{"compound": "LaTlS2", "space_group": "R-3m", "method": "optB88-vdW", "hole eff. mass (directional harmonic avg.) [m₀]": 0.392, "G_Hill [GPa]": 23.10, "Hill-averaged Young's modulus [GPa]": 59.08, "elastic tensor component C11 [GPa]": 81.18, "elastic tensor component C12 [GPa]": 26.99}
{"compound": "Ba3SrZn3Br14", "space_group": "P31m", "method": "DFT-PBEsol", "remark": "doubtful", "hole eff. mass (directional harmonic avg.) [m₀]": 1.189}
{"compound": "La6UO12", "space_group": "R-3", "system": "+1.5% biaxial strain in the (0001) plane", "method": "LDA+SOC", "remark": "doubtful", "hole eff. mass (directional harmonic avg.) [m₀]": 3.876}
{"compound": "Cd2Sc3AlO8", "space_group": "R-3m", "system": "on the lattice of Zn2Sc3AlO8", "method": "DFT-PBEsol", "hole eff. mass (directional harmonic avg.) [m₀]": 0.882}
{"compound": "S2As2O9", "space_group": "P21/c", "system": "at 0.5 GPa", "method": "r²SCAN+D3(BJ)+SOC", "hole eff. mass (directional harmonic avg.) [m₀]": 2.385}
{"compound": "ordered CdS0.5Se0.25Te0.25", "space_group": "P-4m2", "method": "DFT-HSE06", "remark": "doubtful", "hole eff. mass (directional harmonic avg.) [m₀]": 0.329}
{"compound": "6H-ZnS", "space_group": "P63mc", "system": "+3% uniaxial strain along [11-20]", "observed": "unstrained ZnS (phase not stated): hole mass = 0.59 m_e", "method": "DFT-r2SCAN", "hole eff. mass (directional harmonic avg.) [m₀]": 0.446, "strain energy per atom [meV/atom]": 5.124, "uniaxial stress (tension positive) [GPa]": 2.788}
{"compound": "ordered HfSi0.5Ge0.5O4", "space_group": "Cmmm", "method": "r²SCAN+rVV10", "hole eff. mass (directional harmonic avg.) [m₀]": 1.677}